Calculated properties

hexagonal close-packed aluminium, +0.8% uniaxial strain along [0001] by HSE06 -> mean Fermi velocity 16.50 10⁵ m/s, energy relative to the unstrained cell 0.427 meV/atom, uniaxial stress, positive in tension 1.143 GPa
Ge2Pb2Sn (space group Cm, No. 8) by PBEsol -> volume 31.8 Å³/atom
BiCa2MgN (space group P4/mmm, No. 123) by WC -> lowest optical phonon at the zone centre (negative if imaginary) 84.19 cm⁻¹
Eu2Ag6AlGa3 (space group P-6m2) by PBEsol -> volume 19.6 Å³/atom
GaIn2Se2Te (space group P3m1, No. 156), +1.6% uniaxial strain along [11-20] by r2SCAN+D3(BJ) -> energy relative to the unstrained cell 1.435 meV/atom, uniaxial stress, positive in tension 0.950 GPa
AuCu5 (space group P-62m) by r2SCAN+SOC -> energy of formation -0.01 eV/atom
In2Ni6Sc3Zn (space group Immm, No. 71) by SevenNet-0 (machine-learned potential) -> highest zone-centre vibration of the computed cell 209.6 cm⁻¹
Ge2P3SbZn2 (space group C2, No. 5), -3.6% uniaxial strain along [010] by PBEsol -> lowest optical phonon at the zone centre (negative if imaginary) 72.74 cm⁻¹